Calculated properties

compound & space group & case & functional & E$_f$ [eV atom⁻¹] \\
\hline
AgGa0.1In0.9O2 & R-3m & random alloy & r²SCAN & -1.25 \\